1. substrate-free HfO2 film with a thickness of 8 cation layers, cut parallel to the (101) plane of the polar Pca21 crystal, polar axis along c, under +3% biaxial strain, 1 OH⁻ adsorbed on the positive surface and 1 H⁺ on the negative surface per 39 Å² cell: HSE06 on r2SCAN+rVV10 geometries (remark: not checked against measurements; the bare film is only metastable; sensitive to the arrangement of H) shift in bulk-based ionization potential from the bare-slab value (averaged over both surfaces) 0.20 eV